{"formula": "a-InGaZnO₄ obtained at a quenching rate of 3 K ps⁻¹", "case": "O atom (neighbours In at 2.05 Å (which has 6 O), In at 2.06 Å (6 O), In at 2.34 Å (6 O)), defect-free, quenched sample 4, 1 eV broadening, energy scale calibrated to ZnO's measured peak", "xc": "r²SCAN with a full core hole", "remark": "such values missed their lab check; a learned potential made the glass", "O K-edge onset energy (σ = 0.25 Mb) [eV]": 531.23, "O K-edge XAS centroid (528–548 eV) [eV]": 538.10, "oxygen K-edge absorption peak energy (1st of 3 peaks) [eV]": 532.8, "photon energy of O K-edge absorption peak 2 of 3 [eV]": 536.5, "energy of the 3rd of 3 absorption maxima at the oxygen K edge [eV]": 541.8}